{"compound": "FMnNiO4P", "space_group": "C2/c, #15", "method": "PBE+U", "mass density [g cm⁻³]": 3.87}
{"compound": "Cl2F4IrK", "space_group": "C2/c, #15", "method": "r2SCAN meta-GGA", "cell volume per atom [Å3/atom]": 19.6}